alpha-quartz GeO₂ (P3₁21, #152), C–vacancy pair moving on the O sublattice, path: the lowest for long-range travel along one line, charge -2 by r2SCAN (remark: not checked against measurements) → migration barrier 2.76 eV
θ-TaN(0001), with a full layer of NH in the places of the next N, reaction N-H* + InMe3 → N-InMe2* + CH4 (first ligand exchange), surface supercell of 0.89 nm² by r2SCAN+rVV10 (remark: not checked against measurements; a structure isn't fully relaxed; its electronic state is in doubt) → reaction energy (from the separated reactants to the adsorbed products, before desorption) -1.52 eV, desorption energy of the gaseous product 0.19 eV
Cu-doped ZnTe (F-43m, 6.25% of Zn sites substituted, 1.1×10²¹ cm⁻³), ordered doping with neutral centers, lattice parameters constrained to undoped r2SCAN+rVV10 values, excluding spin-orbit coupling by r2SCAN (remark: not checked against measurements) → shift of the valence band edge on doping (aligned at the host's cores) 0.211 eV, spectral weight kept by the valence band edge 88 %, share of the valence band edge on Cu 13 %, shift of the conduction band edge on doping (aligned at the host's cores) 0.080 eV, spectral weight kept by the conduction band edge 99 %, share of the conduction band edge on Cu 1.4 %
Co (Fm3̄m, #225), adsorbed F* on the (111) facet, unreconstructed (332) vicinal face with 11.3 Å terraces, close-packed B ledges (triangular microfacets) decorated with one fluorine atom per 7.3 Å, each attached to 2 Co of the ledge's top edge by r2SCAN+rVV10 on rescaled PBEsol geometries (remark: not checked against measurements) → energy relative to its best terrace site -0.49 eV
wurtzite AlN, substitutional O on the N site (O_N), total magnetic moment 0 μB for q = +1 and 1 μB for q = 0 by HSE06 (remark: one charge is never the lowest (negative U)) → transition level above valence band (+1/0) 5.31 eV, transition level below conduction band (+1/0) 0.28 eV
unsupported 6-cation-layer HfO₂ (101) slab cleaved from the tetragonal P42/nmc phase, indexed on a 3.6 × 3.6 × 5.2 Å cell, with 2 H2O taken up on each face, doped with 2 La for Hf and 1 O vacancy per 45 Å² cell, dopants in the second cation layer at the face with the lower vacuum level before doping by LDA on r2SCAN+rVV10 geometries (remark: not checked against measurements) → solution energy (taking up hexagonal La2O3 and giving off monoclinic HfO2) -0.008 eV per La
amorphous In-Ga-Zn oxide (In:Ga:Zn = 10:1:1), O atom (bonded to 1 In and 3 Zn; 3.42 Å from the defect) at interstitial H (charge -1; as a hydroxyl; nearest metals In at 2.3 Å, Zn at 2.4 Å, In at 2.5 Å, In at 2.7 Å and In at 2.9 Å) by HSE06 on r2SCAN geometries (remark: such values missed their lab check; a learned potential made the glass; it may ionize in a larger cell; metals trap two of the electrons, and in HSE06 such forms are almost never as stable as charge +1; includes a lasting rearrangement of the glass) → quadrupole coupling C_Q of ¹⁷O -2.05 MHz
bare Cu(100) slab, O atom (bonded to H and C, and to 2 Cu of the surface) of intact adsorbed iPrOH, 0.99 nm⁻² coverage by r2SCAN ΔSCF on r2SCAN+rVV10 geometries (remark: not checked against measurements) → core-level O 1s binding-energy shift (relative to O bonded to H and C in gaseous iPrOH, after adding the adsorbate-free surface's work function) -0.54 eV, initial-state part of the O 1s shift (relative to O bonded to H and C in gaseous iPrOH, after adding the adsorbate-free surface's work function) 2.65 eV, final-state (screening) part of the O 1s shift (relative to O bonded to H and C in gaseous iPrOH, after adding the adsorbate-free surface's work function) -3.19 eV
NO(a) → N(a) + O(a) dissociation step on the Al/Ru-terminated RuAl(110) facet by harmonic transition-state theory on optB88-vdW//rev-vdW-DF2 (remark: the same calculation in rev-vdW-DF2 missed its lab check on barriers) → log10 of the forward rate constant in s⁻¹ (200 °C) 10.7, log10 of the forward rate constant in s⁻¹ (300 °C) 10.9, log10 of the forward rate constant in s⁻¹ (400 °C) 11.1, log10 of the backward rate constant in s⁻¹ (300 °C, per site at unit coverages) -8.0
a free-standing (001) film of 6 cation layers cut from monoclinic (P21/c) Hf0.5Zr0.5O2, Hf and Zr in alternate planes, 2×1 cell, bare, doped with 2 N for O and 1 O vacancy per 53 Å² cell, dopants in the middle layers by one-shot HSE06 on r2SCAN+rVV10 orbitals and geometries (remark: not checked against measurements; the doped film is only metastable) → solution energy (taking up NH3 and giving off H2O) 2.989 eV per N
single silver adatom at an A-type step, with its square microfacet, on Ti(0001) by transition-state theory on r2SCAN+rVV10 with PBEsol's prefactor (remark: this method missed its lab check on barriers; only a scale, as the barrier is under 3 kT) → rate per path of hopping on the terrace (25 °C) 4.7e+11 s⁻¹, rate per path of hopping on the terrace (100 °C) 6e+11 s⁻¹, rate per path of hopping on the terrace (250 °C) 7.8e+11 s⁻¹, rate per path of hopping on the terrace (400 °C) 9.1e+11 s⁻¹
non-crystalline La₂Si₂O₇, reaction La-O + HBr → La-Br + H-O of one molecule with one La-O bond, site: one bond selected for low TS energy, length: 2.41 Å, attacked La neighbours: 7 O, leaving O neighbours: 1 Si + 2 La, angles to the bond at O: 97°, 121° by PBE0-D3(BJ) on r2SCAN+rVV10 geometries (remark: a learned potential made the glass; the molecule falls apart with no barrier; the attacked bond doesn't fully break) → calculated gap of the cell at Γ (in the product) 6.63 eV